Na2NpVO6 (C2/m, No. 12), 237Np nuclear gamma resonance (NGR) spectrum
functional: r2SCAN
Np Mössbauer shift δ (w.r.t. NpAl2): -61 mm/s

NpHfSe4 (Imma), 237Np Mössbauer spectrum
functional: r2SCAN+rVV10
Np Mössbauer shift δ (w.r.t. NpAl2): 0.00 mm/s